Q: What does transition-state theory on HSE06-D3(BJ)//r²SCAN+rVV10 with a ωB97M-V cluster correction give for the etch step (*O)3Si(OH) + HF(g) → (*O)2SiF(OH) + *OH (HF breaking the Si-O back bond, with a neighbouring group of the surface as the proton's relay) on SiO2 (amorphous, free surface OH: 1.4 nm⁻²) (surface Si with pre-reaction bonds to O of 1.62, 1.64, 1.64 and 1.66 Å, of which the 1.64 Å one breaks, lateral cell area 1.45 nm²) (remark: r2SCAN+rVV10 missed its lab check on barriers; one patch of a glass that a learned potential made; one site of one small amorphous model; other bonds change too; the surface is metastable, as it has a lower form)?
A: The log10 k (k in s⁻¹, reaction from the adsorbed state, 25 °C) is -14.3, the log10 k (k in s⁻¹, reaction from the adsorbed state, 250 °C) is -2.8 and the log10 k (k in s⁻¹, reaction from the adsorbed state, 600 °C) is 3.2.